First-principles data

r2SCAN + SOC predicts that holes in Ba4PtTi2O10 (#64) (remark: The holes are so heavy that they may hop rather than move in bands, which the calculation assumes) has a highest power factor over relaxation time (300 K) of 2.0 ×10¹⁰ W/(m K² s), a highest power factor over relaxation time (600 K) of 1.4 ×10¹⁰ W/(m K² s) and a highest power factor over relaxation time (900 K) of 1.2 ×10¹⁰ W/(m K² s). HSE06 predicts that holes in CsDyS2 (#166) has a highest power factor over relaxation time (300 K) of 11 ×10¹⁰ W/(m K² s), a highest power factor over relaxation time (600 K) of 34 ×10¹⁰ W/(m K² s) and a highest power factor over relaxation time (900 K) of 59 ×10¹⁰ W/(m K² s). HSE06 + SOC predicts that electrons in AgCu2AsS4 (I-42m) has a highest power factor over relaxation time (300 K) of 6.5 ×10¹⁰ W/(m K² s), a highest power factor over relaxation time (600 K) of 18 ×10¹⁰ W/(m K² s) and a highest power factor over relaxation time (900 K) of 29 ×10¹⁰ W/(m K² s). r2SCAN + SOC gives electrons in strontium polonide (#225) a highest power factor over relaxation time (300 K) of 10 ×10¹⁰ W/(m K² s), a highest power factor over relaxation time (600 K) of 28 ×10¹⁰ W/(m K² s) and a highest power factor over relaxation time (900 K) of 50 ×10¹⁰ W/(m K² s).